Simulation summary

MgZn2S3 (I-4m2), at 2 GPa
functional: SCAN
computed band gap: 3.1 eV

Mo2CrMn3 (R-3m), +1% biaxial strain in the (0001) plane, other dimensions held
functional: MACE-MPA-0 (machine-learned potential)
lowest optical phonon at the zone centre (negative if imaginary): 47.28 cm⁻¹